First-principles data

The F-O complex (off-center substitutional F at the Ru site, interstitial O) in Ru (space group P6₃/mmc) (96-site supercell, 2.15 Å apart, sharing no host neighbours, F beside 3 Ru, O beside 3 Ru) was studied in RPBE on rescaled r2SCAN geometries (remark: not checked against measurements; may include binding to the vacancy beside F; the interaction reaches far, so further shells and periodic images may matter), where its binding energy (positive for attraction) equals 2.048 eV.